{"compound": "Pt1 S5 Se3 Sn3", "space_group": "Pm, No. 6", "method": "PBE+D3(BJ)", "mass density [g/cc]": 5.888, "mean nearest-neighbour (NN) spacing [Å]": 2.542, "lattice parameter a [Å]": 6.407, "unit-cell edge length b [Å]": 3.705, "unit-cell edge length c [Å]": 11.27, "β (conventional cell) [degrees]": 90.12}
{"compound": "ordered Mg0.75Zn0.25S", "space_group": "Cm, No. 8", "method": "PBE", "mass density [g/cc]": 2.476, "mean nearest-neighbour (NN) spacing [Å]": 2.412, "lattice parameter a [Å]": 14.65, "unit-cell edge length b [Å]": 3.995, "unit-cell edge length c [Å]": 6.925, "β (conventional cell) [degrees]": 118.2}
{"compound": "Cu6TaNbS8", "space_group": "P-42m", "method": "PBEsol", "mass density [g/cc]": 4.697, "mean nearest-neighbour (NN) spacing [Å]": 2.319, "lattice parameter a [Å]": 5.442, "unit-cell edge length c [Å]": 10.88, "S-site bond length averaged over the 4 nearest neighbours [Å]": 2.332}
{"compound": "Ge1 Hf1 O4", "space_group": "Pmn21, No. 31", "method": "PBEsol", "mass density [g/cc]": 8.015, "mean nearest-neighbour (NN) spacing [Å]": 1.940, "lattice parameter a [Å]": 3.069, "unit-cell edge length b [Å]": 9.252, "unit-cell edge length c [Å]": 4.598, "Hf-site bond length averaged over the 6 nearest neighbours [Å]": 2.056}